At the WC level, the $\mathrm{N_{O}}$ defect (site 3 of 3) in lutetium digermanate (Lu$_2$Ge$_2$O$_7$) (C2/m) (1 in 21) shows a total spin magnetic moment of the cell of 1 μB and a largest on-site spin moment of 0.750 μB. At the mTASK level, the $\mathrm{Ge_{Al}}$ defect (site 2 of 4) in Al$_2$SeTe (P3m1) (1 in 16) (remark: doubtful: the moment doesn't fit the electron count, so bands are partly filled on this k-mesh) shows a total spin magnetic moment of the cell of 0.786 μB and a largest on-site spin moment of 0.195 μB.